Calculated properties

- orthorhombic MgNb$_{2}$O$_{4}$ (Pbcn): HSE calculated band gap 2.2 eV
- rhombohedral Lu$_{2}$OsAl$_{3}$ (R-3m): r²SCAN calculated band gap 0.0 eV
- rhombohedral lanthanum aluminum oxide: GGA-PBEsol density 6.58 g/cm³, energy above competing phases -85 meV/atom; vs measured: density 6.51 g/cm³ (pseudocubic perovskite, single crystal, 298 K)
- orthorhombic HfTi$_{2}$N$_{3}$ (Cmcm): r²SCAN volume 10 Å³/atom
- trigonal Al$_{2}$Ti$_{4}$N$_{3}$ (P-3m1): r²SCAN net moment 0.0 μB/atom
- monoclinic Ag$_{2}$HgSiSeS$_{3}$(010) surface (Cm): r²SCAN (remark: on (010), next to Hg and S) barrier to splitting adsorbed H2 in r2SCAN 0.83 eV, barrier to splitting gaseous H2 in r2SCAN 0.76 eV, transition-state energy for splitting H2 in r2SCAN 0.76 eV
- tetragonal BaRuIrB$_{2}$ (I-4m2): r²SCAN energy of formation -0.5 eV/atom
- rhombohedral ScGa$_{4}$N$_{5}$ (R3m): HSE calculated least direct gap 3.10 eV, calculated band gap with spin-orbit coupling 3.09 eV
- tetragonal Y$_{6}$ThIr$_{6}$ (I4mm): r²SCAN (remark: the magnetic order is undecided) net moment 0.0 μB/atom
- cubic Ni$_{7}$O$_{8}$(211) surface (Fm-3m): r²SCAN ionization energy 5.1 eV
- tetragonal ZrRuTe (P4/nmm): r²SCAN (remark: the magnetic order is undecided) largest atomic moment 0.80 μB, magnetisation 0.12 T, size of the spin polarisation at Fermi level 10 %, lead of parallel spins over the best other order 0.0 meV per magnetic atom
- Hg2Ta2O7 (Fd-3m), (211) surface: r²SCAN+rVV10 (remark: may be polar) surface energy 1.5 J/m2
- CdZn3As2Cl2 (Pmc21), (010) surface: r²SCAN+rVV10 surface energy 0.5 J/m2
- tetragonal LaB$_{2}$C$_{2}$(001) surface (P4/mbm): r²SCAN work function 2.5 eV
- cubic Ba$_{2}$Ca$_{6}$Rh (Fm-3m): r²SCAN+rVV10 elongation of the equilibrium shape 1, flatness of the equilibrium shape 1, mean surface energy of the equilibrium shape 0.47 J/m², formation energy of a 5 nm particle 0.042 eV per atom, sphericity of the equilibrium shape 0.94
- rhombohedral Fe$_{3}$Co$_{14}$Ni$_{6}$B$_{6}$ (R-3m): r²SCAN energy of formation -0.2 eV/atom
- Tm3Sc2Ru2 (C2/c), (310) surface: r²SCAN (remark: perhaps lowered by a distortion) surface energy 1.3 J/m2
- rhombohedral K$_{2}$Ti$_{5}$N$_{7}$ (R-3m): r²SCAN bulk modulus 173 GPa
- cubic OsTeS (P2$_{1}$3): r²SCANh volume 18 Å³/atom
- cubic Yb$_{4}$Os$_{7}$Ge$_{6}$ (Im-3m): r²SCAN net moment 0.0 μB/atom
- orthorhombic NdCuO$_{3}$(100) surface (Pnma): the study of adsorption in HSE06+D4 (starting from r²SCAN's structures) adsorption energy of H by HSE06+D4 -2.62 eV
- hexagonal Sc$_{3}$Hf$_{2}$B$_{4}$N$_{3}$(10-16) surface (P6$_{3}$/mmc): r²SCAN work function 3.7 eV
- monoclinic AgMg$_{3}$Pd(PO$_{4}$)$_{3}$(110) surface (C2/c), slab: large: the study of adsorption in HSE06 (starting from r²SCAN+rVV10's structures) adsorption energy of CO by HSE06 -0.80 eV
- Sr3Cu2O6 (R-3c): a learned potential, on a structure that the potential relaxed and DFT didn't volume by a learned potential, on a structure that it relaxed and DFT didn't 12.73 Å³ per atom, formation energy by a learned potential, on a structure that it relaxed and DFT didn't -1.925 eV per atom, energy above rivals by a learned potential, on a structure that it relaxed and DFT didn't 131 meV per atom